With r2SCAN meta-GGA, we obtain for Nb5O12F (Pmma) a nearest neighbours (Nb–O) of 1.90 Å and a nearest neighbours (Nb–F) of 2.30 Å.
With r2SCAN+rVV10, we obtain for C10H6N2O4 (C2/c) a nearest neighbours (C–H) of 1.08 Å, a nearest neighbours (C–O) of 1.21 Å, a nearest neighbours (O–N) of 1.23 Å, a nearest neighbours (C–C) of 1.33 Å and a nearest neighbours (C–N) of 1.40 Å.
Calculations on BaAg2SiSe4 (I222) with r2SCAN+rVV10 yield a nearest neighbours (Si–Se) of 2.28 Å, a nearest neighbours (Ag–Se) of 2.59 Å and a nearest neighbours (Ba–Se) of 3.38 Å.
Calculations on K9Y3Si12O32F2 (P-1) with r2SCAN meta-GGA yield a nearest neighbours (Si–O) of 1.58 Å, a nearest neighbours (Y–O) of 2.22 Å, a nearest neighbours (K–F) of 2.57 Å and a nearest neighbours (K–O) of 2.76 Å.